DFT results

formula  system  functional  remark  Ni 2p3/2 binding energy shift relative to the substrate peak [eV]
NiSi(010) (clean surface, Pnma indexing, b = shortest axis)  surface Ni atom (bonded to 5 Si, and to Se of the adsorbate; level with the adsorbate-free surface's top heavy atom) beside reacted H2Se (split into Se (on Ni and Si) and 2 × H (on Si)), coverage 0.89 per nm²  RPBE ΔSCF on r2SCAN+rVV10 geometries  its lab check passed, but had no case like this; the thin slab distorts; the surface is metastable, as it has a lower form; other products may be lower  -0.66